Within r²SCAN+rVV10, a surface N atom (bonded to 2 H and Si, and to Ti of the adsorbate; donating an H bond to Cl, donating an H bond to N; level with the adsorbate-free surface's top heavy atom) beside the adsorbed product of the step Hf-N-H* + TiCl4 → Hf-N-TiCl3* + HCl (earlier: HfCl4 binds at N-H and loses Cl as HCl, then NH3 replaces the grafted group's Cl with NH2, releasing HCl (three times)) on β-Si3N4(0001) termination carrying 6.0 NH2 + 6.0 NH per nm² (coverage = 0.67/nm2) (remark: the product may have lower forms) is found to have a d(N–H) of 1.02 Å, a d(N–Si) of 1.75 Å, a substrate–adsorbate bond distance d(N–Ti) of 2.45 Å, a H···Cl distance as donor D in D–H···Cl of 2.26 Å and a H···N distance as donor D in D–H···N of 2.05 Å.